At the DFT-r2SCAN level, Ag<sub>2</sub>Ga<sub>3</sub>Ta (P4mm, tetragonal) (at the lattice parameters of TaAg<sub>2</sub>Al<sub>3</sub>) (remark: without LO-TO splitting) shows a highest zone-center phonon frequency of 212 cm-1. According to DFT-r2SCAN, BaMn2PbGe (Cmcm) (remark: not the ground state) has a net magnetic moment of 1.60 μB/atom.